Simulation summary

SiO₂(101) (α-cristobalite, single SiOH: 4.9 nm⁻²), surface O atom (bonded to Si, and to W of the adsorbate; level with the adsorbate-free surface's top heavy atom) beside the adsorbed product of the step O-WF5* + N2H4 → O-WF4(NHNH2)* + HF (earlier: WF6 binds at O-H and loses F as HF), at a coverage of 0.61/nm² / PBEsol ΔSCF on r2SCAN+rVV10 geometries (remark: its lab check passed, but had no case like this; the product may have lower forms) / core-level O 1s binding energy (from the vacuum level of the adsorbate-free surface, calibrated to one measured line) 537.81 eV / core-level O 1s binding-energy shift (relative to the substrate's own line) -0.13 eV
cubic Nb (Im-3m), Pd solute / RPBE on r2SCAN geometries (remark: the same calculation in r2SCAN missed its lab check) / equilibrium activation energy of diffusion as an interstitial, from its most stable site 3.49 eV
bare bixbyite In2O3(111), C atom (bonded to 3 H and N; 4.9 Å above the adsorbate-free surface's top heavy atom; one of 2 alike) of intact adsorbed Hf(NEtMe)4, coverage 0.56 per nm² / HSE06 ΔSCF on r2SCAN+rVV10 geometries (remark: its lab check passed, but had no case like this) / core-level C 1s binding energy (from the vacuum level of the adsorbate-free surface, calibrated to one measured line) 290.60 eV
TiN(111) with a full NH adlayer extending the nitrogen sublattice, surface N atom (bonded to 2 H and 3 Ti; donating an H bond to Cl, donating an H bond to N; 0.2 Å above the adsorbate-free surface's top heavy atom) beside intact adsorbed AlMe2Cl, at a coverage of 1.08/nm² / r2SCAN ΔSCF on r2SCAN+rVV10 geometries (remark: its lab check passed, but had no case like this; an idealized termination; a bond of the surface opens) / core-level N 1s binding energy (from the Fermi level, calibrated to one measured line) 398.04 eV / core-level N 1s binding-energy shift (relative to the substrate's own line) 0.82 eV / initial-state part of the N 1s shift (relative to the substrate's own line) -0.34 eV / final-state (screening) part of the N 1s shift (relative to the substrate's own line) 1.16 eV